DFT results

Ge5SSe3Te (R3m) (+0.5% biaxial strain in the (0001) plane) was studied in DFT (PBEsol), where its energy relative to the unstrained cell equals 0.382 meV/atom and its mean in-plane stress, positive in tension equals 0.554 GPa.

hexagonal CsSrCO$_3$F (P$\bar{6}$m2) (under biaxial strain of +0.75% in the (11$\bar{2}$0) plane) was studied in r2SCAN meta-GGA, where its energy relative to the unstrained cell equals 0.551 meV/atom and its mean in-plane stress, positive in tension equals 0.659 GPa.